crystal; symmetry; theory; remark; result
ordered In0.75Ga1.25O3; Ia-3d, no. 230; DFT (r2SCAN); -; "E above hull 44 meV atom⁻¹; E_coh 4.73 eV per atom; density ρ 6.62 g/cm³"
CaAgSn2; Cmcm, no. 63; DFT (r2SCAN); -; "bare intraband plasma frequency ħω_p 4.83 eV; smallest eigenvalue of the unscreened plasma frequency tensor 2.38 eV; lowest plasmon energy 11.91 eV; solar absorptance αs (opaque) 42 %; visible light transmission (VLT) through a 10 nm film 27 %; hyperbolic window width 0.14 eV"
Ca4AsTe2Br; P2/m, no. 10; r²SCAN+rVV10 shifted to the HSE06 gap; -; "long-wavelength limit of the optical refractive index n∞ 2.45; electronic contribution to the dielectric constant 6.00; index of refraction n for 589 nm light 2.69; Δn (long-wavelength limit) 0.041; Δn at 589 nm 0.102; threshold energy for direct absorption of 1 per micrometer 1.83 eV"
Ni2I3Br; C2/m; r²SCAN+U+rVV10; -; average volume per atom 28.7 Å^3/atom
CaVSeO6; P-31c, no. 163; DFT (r2SCAN); -; average volume per atom 11.8 Å^3/atom
barium molybdate; I41/amd, no. 141; DFT (r2SCAN); -; conduction-band effective mass 1.20 mₑ
La2RhAu3Sn4; P-4m2, no. 115; DFT (r2SCAN); -; electronic DOS at the Fermi energy 0.51 per eV per atom
HfNb3Al2C2; P3m1, no. 156; DFT (r2SCAN); -; mean imaginary part of the interband dielectric function from 800 to 2500 nm 28
CuMn4O8; C2/m, no. 12; r²SCAN+U shifted to the HSE06 gap; -; "long-wavelength limit of the optical refractive index n∞ 2.29; electronic contribution to the dielectric constant 5.25; index of refraction n for 589 nm light 2.43; Δn (long-wavelength limit) 0.249; Δn at 589 nm 0.264; threshold energy for direct absorption of 1 per micrometer 2.95 eV"
SrAuIn4; Pmma, no. 51; DFT (r2SCAN); -; "Au–In nearest-neighbor distance 2.85 Å; In–In nearest-neighbor distance 3.12 Å; Sr–Au nearest-neighbor distance 3.15 Å"
Zr3InN; R-3c; DFT (r2SCAN); -; "wavelength of the dip in R(λ) 620 nm; dip reflectivity R_dip 45 %"
Hf2Nb2In; I4/mmm; DFT (r2SCAN); metallic, and in good metals electrons carry most of the heat; "κe (Wiedemann–Franz, 300 K) 22 W/m·K; Pugh's ratio B/G 2.46; longitudinal speed of sound 4.26 km s⁻¹; transverse acoustic velocity 2.18 km s⁻¹; mean sound velocity vm 2.45 km s⁻¹; T_Debye 267 K; lower limit of lattice thermal conductivity 0.65 W/m·K"
Ba6IrCu2; Pnnm; DFT (r2SCAN); -; "Ba 5d projected DOS at the Fermi level (states/eV per Ba atom) 0.52; Ir 5d projected DOS at the Fermi level (states/eV per Ir atom) 0.092; Cu 3d projected DOS at the Fermi level (states/eV per Cu atom) 0.015"
yttrium(III) telluride; R-3, no. 148; r²SCAN+rVV10; -; "Pugh's ratio B/G 1.62; longitudinal speed of sound 3.50 km s⁻¹; transverse acoustic velocity 2.04 km s⁻¹; mean sound velocity vm 2.26 km s⁻¹; T_Debye 205 K; lower limit of lattice thermal conductivity 0.39 W/m·K"
Y2Mn2B2C; C2/m, no. 12; DFT (r2SCAN); -; mean energy of the filled carbon 2p states measured from the Fermi level -3.67 eV
CsB5O6(OH)4·2H2O; C2/c; hybrid DFT (HSE06); -; "theoretical minimum vertical gap between the valence and conduction bands 7.63 eV; theoretical band gap in the presence of spin-orbit coupling 7.63 eV"